The etch step F2(g) → F (on a further Ge and a further Ge) + F (on the site's own Ge), with the surface's Ge-Ge parted (the first reaction of F2 near the Ge-Si back bond of (*Ge)(*Si)GeF2; once the site has reacted with 1 F2) on Si0.5Ge0.5(100)-(2×1), with one F on each dimer atom (at a site with one Ge that starts bonded to F at 1.72, F at 1.78, Si at 2.40 and Ge at 2.43 Å, 1.22 nm² cell) was studied in r2SCAN+rVV10 (remark: this method missed its lab check on barriers; another bond may react more easily; no saddle was found; one random arrangement of the alloy; the barrier from the intact adsorbed state is unknown), where its kinetic barrier from the starting point of the reaction pathway equals 0.00 eV.
The reaction O-VO(OiPr)2* → O-VHO(OiPr)* + Me2C=O (β-hydride elimination; following O-H* + VO(OiPr)3 → O-VO(OiPr)2* + iPrOH; the grafted V is bonded to one O of the surface) on silanol-terminated SiO2(101) in the α-cristobalite structure, αOH = 4.9 OH/nm² (single silanols only) (1.63 nm² simulation cell) was studied in HSE06-D3(BJ)//r2SCAN+rVV10 (remark: not checked against measurements), where its activation energy Ea equals 2.02 eV, its energy barrier of the reverse surface reaction, from adsorbed products equals 0.35 eV and its maximum uphill energy along the full pathway through desorption, from any state to any later one equals 2.47 eV.